DFT results

## MoFeCo4Al2 [R-3m, No. 166]
PBEsol results
electronic density of states near the Fermi level (within about 0.2 eV): 0.574 states/eV per atom
largest local spin magnetic moment μ_spin: 2.759 μB

## cubic LaCuO3, at 16 GPa
PBEsol results
electronic density of states near the Fermi level (within about 0.2 eV): 0.208 states/eV per atom